DFT results

According to r2SCAN, the point defect Pb<sub>Sc</sub> (next to 2 Se and 4 Te) in monoclinic Ge<sub>2</sub>Sc<sub>2</sub>SeTe<sub>4</sub> (#8) (site fraction 1/8) has a substitutional energy of 2.7 eV.

According to rev-vdW-DF2, the neutral point defect Se<sub>Ge</sub> in monoclinic ordered Sn<sub>0.5</sub>Ge<sub>0.5</sub>Se<sub>2</sub> (#10) (in-plane biaxial strain of +1.5%, (100) orientation (parent hexagonal {0001}), 24-atom simulation cell) has a DOS within ~0.4 eV of E<sub>F</sub> of 0.225 states/eV per atom.